Computed values

| crystal | space group | case | functional | result |
|---|---|---|---|---|
| double perovskite Ca₂TiSiO₆ | - | - | r2SCANh | theoretical band gap 3.64 eV |
| PdPt2Co3O6 | C2/m | +1.2% biaxial strain in the (001) plane | GGA-PBEsol | lattice constant a 4.924 Å; lattice constant b 8.529 Å; lattice constant c 6.088 Å; density 10.38 g/cm³; mean distance to the nearest neighbour 1.916 Å; shortest distance from Pt to its first shell of neighbours 1.980 Å |